First-principles data

* W$_3$SiGe$_5$ [No. 5]: DFT-r2SCAN lattice constant a 4.766 Å, lattice constant b 8.271 Å, lattice constant c 6.745 Å, density 11.78 g/cm³, mean distance to the nearest neighbour 2.614 Å, β of the conventional cell 90.25 °
* Co$_2$CaSiSb [No. 107], -1.2% biaxial strain in the (001) plane: DFT-PBEsol (remark: without LO-TO splitting) top optical phonon 405 cm⁻¹
* AlSi$_5$Mo$_2$Ru$_4$ [No. 139]: DFT-PBEsol volume 12.9 Å³ per atom
* HfCrAs$_2$ [No. 164], +2% biaxial strain in the (0001) plane, other dimensions held: PET-OMat-S (machine-learned potential) highest zone-centre vibration of the computed cell 218.6 cm⁻¹, energy relative to the unstrained cell 9.250 meV/atom, mean in-plane stress, positive in tension 3.631 GPa